orthorhombic Cd$_{3}$Ti$_{2}$O$_{7}$ (cadmium titanium oxide) (No. 36)
functional: hybrid DFT (HSE06)
calculated band gap: 3.63 eV